We ran DFT (LDA) on monoclinic Ge2 Pt1 S3 Se3 (Cm, monoclinic) (remark: doubtful: it includes the strain energy of another functional's geometry) and found that its ΔH_mix relative to Ge2PtS6 (C2/m) and Ge2PtSe6 (C2/m) is 13.45 meV/atom.